First-principles data

Q: What does HSE give for Cl_i defect in amorphous Ga-Zn oxide, cation ratio Ga:Zn = 1:1 (remark: a learned potential made the glass; not checked against measurements; a lower hop is often missed; one hop doesn't show how mobile it is)?
A: The SD of the lowest hop barrier over sites, Cl hopping at charge -1 is 0.67 eV.